compound; case; functional; EA [eV]
SnGeSb4S8; atomically thin sheet; LDA; 5.1
TiSe2; sheet, on the lattice of SnSe2; r2SCAN; 5.5